Computed values

| Formula | Theory | Remark | Result | expt. |
|---|---|---|---|---|
| Ga$_{0.6875}$In$_{0.3125}$As/In$_{0.5}$Ga$_{0.5}$As$_{0.5}$P$_{0.5}$ heterojunction on In$_{0.25}$Al$_{0.75}$As(001) | HSE06 with spin–orbit coupling | - | conduction band discontinuity ΔE$_c$ (positive if higher in In$_{0.5}$Ga$_{0.5}$As$_{0.5}$P$_{0.5}$) 0.228 eV; valence band discontinuity ΔE$_v$ (positive if higher in Ga0.6875In0.3125As) 0.223 eV; theoretical band gap E$_g$ of Ga0.6875In0.3125As 0.801 eV; theoretical band gap E$_g$ of In$_{0.5}$Ga$_{0.5}$As$_{0.5}$P$_{0.5}$ 1.25 eV | - |
| In$_{0.625}$Ga$_{0.375}$As$_{0.9375}$P$_{0.0625}$/Ga$_{0.375}$In$_{0.625}$P heterojunction on InP(001) | HSE06 with spin–orbit coupling | - | conduction band discontinuity ΔE$_c$ (positive if higher in Ga0.375In0.625P) 0.459 eV; valence band discontinuity ΔE$_v$ (positive if higher in In$_{0.625}$Ga$_{0.375}$As$_{0.9375}$P$_{0.0625}$) 0.279 eV; theoretical band gap E$_g$ of In$_{0.625}$Ga$_{0.375}$As$_{0.9375}$P$_{0.0625}$ 0.595 eV; theoretical band gap E$_g$ of Ga0.375In0.625P 1.33 eV | - |
| InAs/In0.5Al0.5As0.875Sb0.125 on In0.75Al0.25As(001) | HSE06 with spin–orbit coupling | - | conduction band discontinuity ΔE$_c$ (positive if higher in In$_{0.5}$Al$_{0.5}$As$_{0.875}$Sb$_{0.125}$) 0.641 eV; valence band discontinuity ΔE$_v$ (positive if higher in InAs) 0.151 eV; theoretical band gap E$_g$ of InAs 0.316 eV; theoretical band gap E$_g$ of In$_{0.5}$Al$_{0.5}$As$_{0.875}$Sb$_{0.125}$ 1.11 eV | - |
| Zn$_{0.9375}$Hg$_{0.0625}$Te/MgS heterojunction on Zn$_{0.52}$Cd$_{0.48}$Se(001) | HSE06 with spin–orbit coupling | - | conduction band discontinuity ΔE$_c$ (positive if higher in MgS) -0.0194 eV; valence band discontinuity ΔE$_v$ (positive if higher in Zn0.9375Hg0.0625Te) 2.50 eV; theoretical band gap E$_g$ of Zn0.9375Hg0.0625Te 1.81 eV; theoretical band gap E$_g$ of MgS 4.29 eV | - |
| Ge$_{0.1875}$Si$_{0.8125}$/Ge$_{0.03125}$Si$_{0.96875}$ heterojunction on Si(001) | HSE06 with spin–orbit coupling | - | conduction band discontinuity ΔE$_c$ (positive if higher in Ge0.03125Si0.96875) -0.0470 eV; valence band discontinuity ΔE$_v$ (positive if higher in Ge0.1875Si0.8125) 0.164 eV; theoretical band gap E$_g$ of Ge0.1875Si0.8125 0.980 eV; theoretical band gap E$_g$ of Ge0.03125Si0.96875 1.10 eV | - |
| Ge$_{0.9375}$Si$_{0.0625}$/Ge$_{0.5625}$Si$_{0.4375}$ heterojunction on Si$_{0.375}$Ge$_{0.625}$(001) | HSE06 with spin–orbit coupling | - | conduction band discontinuity ΔE$_c$ (positive if higher in Ge0.5625Si0.4375) -0.212 eV; valence band discontinuity ΔE$_v$ (positive if higher in Ge0.9375Si0.0625) 0.371 eV; theoretical band gap E$_g$ of Ge0.9375Si0.0625 0.769 eV; theoretical band gap E$_g$ of Ge0.5625Si0.4375 0.929 eV | - |
| InAs/AlSb$_{0.625}$As$_{0.375}$ heterojunction on InP(001) | HSE06 with spin–orbit coupling | - | conduction band discontinuity ΔE$_c$ (positive if higher in AlSb0.625As0.375) 1.09 eV; valence band discontinuity ΔE$_v$ (positive if higher in InAs) 0.00958 eV; theoretical band gap E$_g$ of InAs 0.319 eV; theoretical band gap E$_g$ of AlSb0.625As0.375 1.41 eV | - |
| Ga$_{0.8125}$In$_{0.1875}$As/Al$_{0.5}$Ga$_{0.5}$As$_{0.75}$Sb$_{0.25}$ heterojunction on GaAs(001) | HSE06 with spin–orbit coupling | - | conduction band discontinuity ΔE$_c$ (positive if higher in Al$_{0.5}$Ga$_{0.5}$As$_{0.75}$Sb$_{0.25}$) 0.482 eV; valence band discontinuity ΔE$_v$ (positive if higher in Ga0.8125In0.1875As) -0.0726 eV; theoretical band gap E$_g$ of Ga0.8125In0.1875As 1.03 eV; theoretical band gap E$_g$ of Al$_{0.5}$Ga$_{0.5}$As$_{0.75}$Sb$_{0.25}$ 1.44 eV | - |
| Ga$_{0.3125}$In$_{0.6875}$As/Ga$_{0.6875}$In$_{0.3125}$As heterojunction on In$_{0.75}$Al$_{0.25}$As(001) | HSE06 with spin–orbit coupling | - | conduction band discontinuity ΔE$_c$ (positive if higher in Ga0.6875In0.3125As) 0.0878 eV; valence band discontinuity ΔE$_v$ (positive if higher in Ga0.3125In0.6875As) -0.129 eV; theoretical band gap E$_g$ of Ga0.3125In0.6875As 0.405 eV; theoretical band gap E$_g$ of Ga0.6875In0.3125As 0.364 eV | - |
| GaSb/InAs on GaSb(110) | HSE06 with spin–orbit coupling | - | conduction band discontinuity ΔE$_c$ (positive if higher in InAs) -0.931 eV; valence band discontinuity ΔE$_v$ (positive if higher in GaSb) 0.591 eV; theoretical band gap E$_g$ of GaSb 0.593 eV; theoretical band gap E$_g$ of InAs 0.253 eV | the interface of GaSb with InAs: conduction band offset 0.88 eV (in size), valence band offset 0.51 eV (in size, (100) face, InAs grown on GaSb at about 500 C, optical) |
| PbTiO$_3$/CaSnO$_3$ heterojunction on La$_{0.5}$Bi$_{0.5}$ScO$_3$(001) | a dielectric-dependent hybrid with spin–orbit coupling | this method failed a lab check: barrier for electrons | conduction band discontinuity ΔE$_c$ (positive if higher in CaSnO$_3$) 0.436 eV | - |
| Ga$_{0.75}$In$_{0.25}$N/Al$_{0.875}$In$_{0.125}$N heterojunction on GaN(0001) | HSE06 with spin–orbit coupling | - | conduction band discontinuity ΔE$_c$ (positive if higher in Al0.875In0.125N) 1.32 eV; theoretical band gap E$_g$ of Ga0.75In0.25N 2.30 eV; theoretical band gap E$_g$ of Al0.875In0.125N 4.34 eV | - |
| Ga$_{0.625}$In$_{0.375}$N/GaN heterojunction on In$_{0.125}$Ga$_{0.875}$N(10$\bar{1}$0) | HSE06 with spin–orbit coupling | - | conduction band discontinuity ΔE$_c$ (positive if higher in GaN) 0.762 eV; theoretical band gap E$_g$ of Ga0.625In0.375N 1.98 eV; theoretical band gap E$_g$ of GaN 2.98 eV | - |
| InAs/Al$_{0.75}$In$_{0.25}$Sb heterojunction on AlAs$_{0.25}$Sb$_{0.75}$(001) | HSE06 with spin–orbit coupling | - | conduction band discontinuity ΔE$_c$ (positive if higher in Al0.75In0.25Sb) 1.29 eV; valence band discontinuity ΔE$_v$ (positive if higher in InAs) -0.443 eV; theoretical band gap E$_g$ of InAs 0.307 eV; theoretical band gap E$_g$ of Al0.75In0.25Sb 1.15 eV | - |
| Ga$_{0.1875}$Al$_{0.8125}$N/Ga$_{0.0625}$Al$_{0.9375}$N heterojunction on AlN(0001) | HSE06 with spin–orbit coupling | - | conduction band discontinuity ΔE$_c$ (positive if higher in Ga0.0625Al0.9375N) 0.245 eV; theoretical band gap E$_g$ of Ga0.1875Al0.8125N 5.18 eV; theoretical band gap E$_g$ of Ga0.0625Al0.9375N 5.47 eV | - |
| PbZr0.5Ti0.5O3/SrSnO3 on BaSnO3(001) | a dielectric-dependent hybrid with spin–orbit coupling | this method failed a lab check: barrier for electrons | conduction band discontinuity ΔE$_c$ (positive if higher in SrSnO$_3$) -0.548 eV | - |
| AgNbO$_3$/CaGe$_{0.5}$Sn$_{0.5}$O$_3$ heterojunction on SrTiO$_3$(001) | a dielectric-dependent hybrid with spin–orbit coupling | this method failed a lab check: barrier for electrons | conduction band discontinuity ΔE$_c$ (positive if higher in CaGe0.5Sn0.5O3) 1.02 eV | - |
| In$_{0.625}$Al$_{0.1875}$Ga$_{0.1875}$As/In$_{0.375}$Al$_{0.625}$As$_{0.875}$Sb$_{0.125}$ heterojunction on InP(001) | HSE06 with spin–orbit coupling | - | conduction band discontinuity ΔE$_c$ (positive if higher in In$_{0.375}$Al$_{0.625}$As$_{0.875}$Sb$_{0.125}$) 0.520 eV; valence band discontinuity ΔE$_v$ (positive if higher in In$_{0.625}$Al$_{0.1875}$Ga$_{0.1875}$As) 0.0202 eV; theoretical band gap E$_g$ of In$_{0.625}$Al$_{0.1875}$Ga$_{0.1875}$As 0.856 eV; theoretical band gap E$_g$ of In$_{0.375}$Al$_{0.625}$As$_{0.875}$Sb$_{0.125}$ 1.40 eV | - |
| β-Al$_{0.25}$In$_{0.25}$Ga$_{1.5}$O$_3$/β-Al$_{1.25}$In$_{0.25}$Ga$_{0.5}$O$_3$ heterojunction on β-Al$_{0.25}$In$_{0.25}$Ga$_{1.5}$O$_3$($\bar{2}$01) | a dielectric-dependent hybrid with spin–orbit coupling | - | conduction band discontinuity ΔE$_c$ (positive if higher in β-Al$_{1.25}$In$_{0.25}$Ga$_{0.5}$O$_3$) 0.631 eV; theoretical band gap E$_g$ of β-Al$_{0.25}$In$_{0.25}$Ga$_{1.5}$O$_3$ 4.95 eV; theoretical band gap E$_g$ of β-Al$_{1.25}$In$_{0.25}$Ga$_{0.5}$O$_3$ 5.84 eV | - |
| GaAs0.5Sb0.5/AlAs on In0.048Ga0.952As(110) | HSE06 with spin–orbit coupling | - | conduction band discontinuity ΔE$_c$ (positive if higher in AlAs) 0.0537 eV; valence band discontinuity ΔE$_v$ (positive if higher in GaAs$_{0.5}$Sb$_{0.5}$) 1.28 eV; theoretical band gap E$_g$ of GaAs$_{0.5}$Sb$_{0.5}$ 0.653 eV; theoretical band gap E$_g$ of AlAs 1.99 eV | - |
| GaAs0.6875P0.3125/Ge on Ge(110) | HSE06 with spin–orbit coupling | this method failed a lab check: barrier for electrons | conduction band discontinuity ΔE$_c$ (positive if higher in Ge) -0.121 eV | - |
| GaSb$_{0.25}$As$_{0.75}$/Ga$_{0.8125}$In$_{0.1875}$As heterojunction on In$_{0.375}$Al$_{0.625}$As(001) | HSE06 with spin–orbit coupling | - | conduction band discontinuity ΔE$_c$ (positive if higher in Ga0.8125In0.1875As) -0.177 eV; valence band discontinuity ΔE$_v$ (positive if higher in GaSb0.25As0.75) 0.215 eV; theoretical band gap E$_g$ of GaSb0.25As0.75 0.742 eV; theoretical band gap E$_g$ of Ga0.8125In0.1875As 0.780 eV | - |
| Sn$_{0.125}$Ge$_{0.875}$/Si$_{0.25}$Ge$_{0.625}$Sn$_{0.125}$ heterojunction on Ge$_{0.885}$Sn$_{0.115}$(001) | HSE06 with spin–orbit coupling | - | conduction band discontinuity ΔE$_c$ (positive if higher in Si$_{0.25}$Ge$_{0.625}$Sn$_{0.125}$) 0.256 eV; valence band discontinuity ΔE$_v$ (positive if higher in Sn0.125Ge0.875) 0.155 eV; theoretical band gap E$_g$ of Sn0.125Ge0.875 0.277 eV; theoretical band gap E$_g$ of Si$_{0.25}$Ge$_{0.625}$Sn$_{0.125}$ 0.688 eV | - |
| InAs/GaAs0.0625Sb0.9375 on InAs(110) | HSE06 with spin–orbit coupling | - | conduction band discontinuity ΔE$_c$ (positive if higher in GaAs$_{0.0625}$Sb$_{0.9375}$) 0.827 eV; valence band discontinuity ΔE$_v$ (positive if higher in InAs) -0.583 eV; theoretical band gap E$_g$ of InAs 0.300 eV; theoretical band gap E$_g$ of GaAs$_{0.0625}$Sb$_{0.9375}$ 0.544 eV | - |